{"compound": "rhombohedral Ti3Te5Se", "space_group": "R3", "method": "vdW-DF-cx", "ΔHf [eV per atom]": -0.8}
{"compound": "L12 MgAg3", "space_group": "Pm-3m", "method": "r2SCAN", "remark": "doubtful", "⟨vF⟩ [10⁵ m/s]": 12.80}